{"formula": "CaY2HfP4", "sg": "P2/m", "case": "neutral Y vacancy (VY) (site 2 of 2), 32-site supercell, all Δμ = 0 relative to the elemental phases", "xc": "r2SCAN+SOC", "remark": "doubtful: it includes the strain energy of another functional's geometry", "defect formation enthalpy ΔH_f [eV]": 7.7}
{"formula": "ordered CoNiGe0.5Si1.5", "sg": "Pm", "case": "neutral Si vacancy (VSi) (next to 4 Co, 2 Ge and 2 Ni), 32-site supercell, all Δμ = 0 relative to the elemental phases", "xc": "PBEsol", "defect formation enthalpy ΔH_f [eV]": 3.3}
{"formula": "Ir2CoGa4", "sg": "R-3m", "case": "neutral Ir-on-Ga antisite (11-fold site), 28-atom cell, from the pure elements", "xc": "r²SCAN", "defect formation enthalpy ΔH_f [eV]": 1.5}
{"formula": "Ba2HgSb2", "sg": "Cmc21", "case": "neutral Hg on the Ba site (HgBa) (7-fold site), 30-site supercell, all Δμ = 0 relative to the elemental phases", "xc": "SevenNet-l3i5 (machine-learned potential)", "defect formation enthalpy ΔH_f [eV]": 2.3}
{"formula": "In3Ga4AsSb6", "sg": "Cm", "case": "neutral Ga vacancy (site 3 of 4), 42-atom cell, from the pure elements", "xc": "SevenNet-0 (machine-learned potential)", "defect formation enthalpy ΔH_f [eV]": 1.3}
{"formula": "MgNiZn11", "sg": "P-1", "case": "neutral O interstitial defect (O_i), 26-site supercell, all Δμ = 0 relative to the elemental phases", "xc": "PBEsol", "defect formation enthalpy ΔH_f [eV]": -1.9}
{"formula": "In3P2As", "sg": "Pm", "case": "neutral native In interstitial (In_i), 24-site supercell, all Δμ = 0 relative to the elemental phases", "xc": "MS1", "remark": "doubtful: it includes the strain energy of another functional's geometry", "defect formation enthalpy ΔH_f [eV]": 3.6}
{"formula": "ordered InP0.875Sb0.125", "sg": "R3m", "case": "neutral Sb on the P site (SbP) (site 6 of 7), 48-site supercell, all Δμ = 0 relative to the elemental phases", "xc": "r²SCAN", "defect formation enthalpy ΔH_f [eV]": 0.5}
{"formula": "SrNb6Sn6", "sg": "P6/mmm", "case": "neutral Nb vacancy (VNb), 26-site supercell, all Δμ = 0 relative to the elemental phases", "xc": "LDA", "remark": "doubtful: it includes the strain energy of another functional's geometry", "defect formation enthalpy ΔH_f [eV]": 2.4}
{"formula": "YRhAu2", "sg": "P4/mmm", "case": "neutral Rh vacancy, 32-atom cell, from the pure elements", "xc": "HSE06", "remark": "doubtful: it includes the strain energy of another functional's geometry", "defect formation enthalpy ΔH_f [eV]": 1.9}
{"formula": "HfSnO4", "sg": "I-4m2", "case": "neutral O vacancy (next to 1 Hf and 2 Sn), 30-atom cell, from the pure elements", "xc": "BEEF-vdW", "defect formation enthalpy ΔH_f [eV]": 4.2}
{"formula": "HfTi5N4", "sg": "P-1", "case": "neutral N vacancy (next to 1 Hf and 5 Ti), 30-atom cell, from the pure elements", "xc": "HSE06", "remark": "doubtful: it includes the strain energy of another functional's geometry", "defect formation enthalpy ΔH_f [eV]": 4.1}
{"formula": "Au4CuSn3", "sg": "P-6m2", "case": "neutral Cu on the Sn site (CuSn) (site 1 of 2), 32-site supercell, all Δμ = 0 relative to the elemental phases", "xc": "r²SCAN", "remark": "doubtful", "defect formation enthalpy ΔH_f [eV]": 0.9}
{"formula": "In8PAs6Sb", "sg": "Cm", "case": "neutral As vacancy (site 2 of 6), 32-atom cell, from the pure elements", "xc": "HSE06", "remark": "doubtful: it includes the strain energy of another functional's geometry", "defect formation enthalpy ΔH_f [eV]": 2.7}
{"formula": "TiMoSe3Te", "sg": "P3m1", "case": "neutral Te on the Se site (TeSe) (site 3 of 3), 24-site supercell, all Δμ = 0 relative to the elemental phases", "xc": "SOGGA11", "remark": "doubtful: it includes the strain energy of another functional's geometry", "defect formation enthalpy ΔH_f [eV]": 0.5}
{"formula": "Y2AgZn4Al3", "sg": "P-4m2", "case": "neutral Zn vacancy (VZn) (site 3 of 3), 30-site supercell, all Δμ = 0 relative to the elemental phases", "xc": "PBEsol", "remark": "doubtful", "defect formation enthalpy ΔH_f [eV]": 0.9}
{"formula": "Y2IrNiB2N2", "sg": "P-4m2", "case": "neutral native Y interstitial (Y_i), 32-site supercell, all Δμ = 0 relative to the elemental phases", "xc": "PET-OMat-S (machine-learned potential)", "defect formation enthalpy ΔH_f [eV]": 7.8}
{"formula": "Ti5VC3N3", "sg": "Pm", "case": "neutral Ti vacancy (Vac_Ti) (next to 1 C and 5 N), 24-site supercell, all Δμ = 0 relative to the elemental phases", "xc": "r²SCAN", "defect formation enthalpy ΔH_f [eV]": 4.7}
{"formula": "Sc4AuZnGa2", "sg": "R-3m", "case": "neutral Sc vacancy (next to 3 Au, 4 Ga and 1 Zn), 32-atom cell, from the pure elements", "xc": "PBEsol", "defect formation enthalpy ΔH_f [eV]": 2.0}
{"formula": "Pt9Sn2Bi", "sg": "P4/mmm", "case": "neutral C interstitial defect (C_i), 24-site supercell, all Δμ = 0 relative to the elemental phases", "xc": "PET-OMat-S (machine-learned potential)", "defect formation enthalpy ΔH_f [eV]": 2.5}
{"formula": "Zr5Al2Sn", "sg": "Fmmm", "case": "neutral Sn on the Zr site (SnZr) (14-fold site), 32-site supercell, all Δμ = 0 relative to the elemental phases", "xc": "PET-OMat-S (machine-learned potential)", "defect formation enthalpy ΔH_f [eV]": 0.2}
{"formula": "MgScPd6", "sg": "P4/mmm", "case": "neutral Pd on the Mg site (PdMg), 32-site supercell, all Δμ = 0 relative to the elemental phases", "xc": "BEEF-vdW", "remark": "doubtful: it includes the strain energy of another functional's geometry", "defect formation enthalpy ΔH_f [eV]": 1.7}
{"formula": "Y5Sb3", "sg": "P63/mcm", "case": "neutral Y vacancy (VY) (8-fold site), 32-atom supercell, Sb-rich conditions", "xc": "LDA", "remark": "doubtful: it includes the strain energy of another functional's geometry", "defect formation enthalpy ΔH_f [eV]": -0.1}
{"formula": "In3PAsSb", "sg": "Pmm2", "case": "neutral As on the P site (AsP) (site 2 of 2), 24-site supercell, all Δμ = 0 relative to the elemental phases", "xc": "TM", "defect formation enthalpy ΔH_f [eV]": -0.1}